Compound & Case & Theory & Remark & ¹⁷O NMR quadrupolar coupling parameter C_Q [MHz] \\
\hline
low-density amorphous structure of InGaZnO$_{4}$ at 5.24 grams per cubic centimetre & O atom (bonded to 1 In, 2 Ga and 1 Zn at 1.93 to 2.27 Å), defect-free, quenched sample 3 & LAK on r²SCAN geometries & such values missed their lab check; a learned potential made the glass & 1.03 \\